{"formula": "Ru₂PbBaO₆", "sg": "P4₂/mcm", "xc": "LAK", "remark": "doubtful: it includes the strain energy of another functional's geometry", "formation energy from the elements [eV/atom]": -1.69}
{"formula": "Mn₄Zr₉P", "sg": "Cmcm", "xc": "PBE", "formation energy from the elements [eV/atom]": -0.25}
{"formula": "InScN₂", "sg": "P4/mmm", "xc": "PET-MAD-S 1.6 (machine-learned potential)", "formation energy from the elements [eV/atom]": -1.05}
{"formula": "ZrHfPb₂O₆", "sg": "P4/mmm", "xc": "PBE", "remark": "doubtful: it includes the strain energy of another functional's geometry", "formation energy from the elements [eV/atom]": -2.43}
{"formula": "PdCo3Ge4", "sg": "Pm", "xc": "PBE", "formation energy from the elements [eV/atom]": -0.26}
{"formula": "AlCo₈Mo₃", "sg": "R3m", "xc": "PET-OMat-S (machine-learned potential)", "formation energy from the elements [eV/atom]": -0.02}
{"formula": "Al₃Cu", "sg": "C2/m", "xc": "PET-OMat-S (machine-learned potential)", "formation energy from the elements [eV/atom]": -0.05}
{"formula": "cubic ZnS", "xc": "r2SCAN", "formation energy from the elements [eV/atom]": -1.00, "experiment": "formation enthalpy -204.1 kJ/mol, or -1.058 eV/atom (sphalerite, 298.15 K)"}
{"formula": "MgPbZrHfO6", "sg": "I-4", "xc": "r2SCAN", "remark": "doubtful: it includes the strain energy of another functional's geometry", "formation energy from the elements [eV/atom]": -2.99}
{"formula": "GeSb₂SeTe₃", "case": "isolated sheet", "xc": "r2SCAN", "remark": "doubtful: it includes the strain energy of another functional's geometry", "formation energy from the elements [eV/atom]": -0.13}
{"formula": "huntite-type Ga₃GdB₄O₁₂", "xc": "PBE+U", "formation energy from the elements [eV/atom]": -2.77}
{"formula": "SnZnO₂", "sg": "P4mm", "xc": "MACE-MPA-0 (machine-learned potential)", "remark": "doubtful: it includes the strain energy of another functional's geometry", "formation energy from the elements [eV/atom]": -1.24}
{"formula": "MoPtSe₄", "sg": "P3m1", "xc": "PET-OMat-S (machine-learned potential)", "remark": "doubtful: it includes the strain energy of another functional's geometry", "formation energy from the elements [eV/atom]": -0.33}
{"formula": "ε-CoSi", "xc": "PBE", "formation energy from the elements [eV/atom]": -0.58, "experiment": "formation enthalpy -100 kJ/mol, or -0.52 eV/atom (298 K)"}
{"formula": "Cu₇NaO₄", "sg": "P2/m", "xc": "MACE-MPA-0+D3(BJ) (machine-learned potential)", "formation energy from the elements [eV/atom]": -0.53}
{"formula": "In₃As₂Sb", "sg": "P3m1", "xc": "rSCAN", "formation energy from the elements [eV/atom]": -0.31}
{"formula": "ZnMg₆S₇", "sg": "R3̄m", "xc": "PBEsol", "formation energy from the elements [eV/atom]": -1.35}
{"formula": "Ge₂TeSe", "sg": "Pmc2₁", "xc": "PET-OMAD-S (machine-learned potential)", "remark": "doubtful: it includes the strain energy of another functional's geometry", "formation energy from the elements [eV/atom]": -0.12}
{"formula": "SnSi₇", "sg": "Cm", "xc": "AM05", "remark": "doubtful: it includes the strain energy of another functional's geometry", "formation energy from the elements [eV/atom]": 0.08}
{"formula": "antiperovskite TlY₃C", "xc": "LDA", "formation energy from the elements [eV/atom]": -0.59}
{"formula": "SiGe₅Sb₈", "sg": "Pm", "xc": "PBEsol", "formation energy from the elements [eV/atom]": 0.30}
{"formula": "RuCo3Ge2Si2", "sg": "Cm", "xc": "PBEsol", "formation energy from the elements [eV/atom]": -0.38}
{"formula": "Au₂Rh₂CTe", "sg": "P4mm", "xc": "vdW-DF-cx", "remark": "doubtful: it includes the strain energy of another functional's geometry", "formation energy from the elements [eV/atom]": 0.72}
{"formula": "Ta₂Ni", "sg": "Fm3̄m", "xc": "PBEsol", "formation energy from the elements [eV/atom]": 0.36}
{"formula": "NiAs-type TiTe", "sg": "P6₃/mmc", "xc": "PBEsol", "formation energy from the elements [eV/atom]": -0.70}
{"formula": "Ge2Ga2Se5", "sg": "P-3m1", "xc": "rev-vdW-DF2", "formation energy from the elements [eV/atom]": -0.36}
{"formula": "W4S5Se3", "sg": "Pm", "case": "Pm order with 45% unlike pairs", "xc": "MACE-MPA-0+D3(BJ) (machine-learned potential)", "formation energy from the elements [eV/atom]": -0.80}
{"formula": "MoReO₆", "sg": "Cmmm", "xc": "r2SCAN", "formation energy from the elements [eV/atom]": -1.86}
{"formula": "Al₂Sc₃YN₆", "sg": "Cm", "xc": "PBE", "formation energy from the elements [eV/atom]": -1.49}
{"formula": "NiCo₅W₂Ti₂", "sg": "P4/mmm", "xc": "SevenNet-0 (machine-learned potential)", "formation energy from the elements [eV/atom]": -0.14}
{"formula": "CdSnSeTe", "sg": "Pmm2", "xc": "PET-OMat-S (machine-learned potential)", "formation energy from the elements [eV/atom]": -0.31}
{"formula": "Al₂GaInO₆", "sg": "Cm", "xc": "MS2", "remark": "doubtful: it includes the strain energy of another functional's geometry", "formation energy from the elements [eV/atom]": -2.29}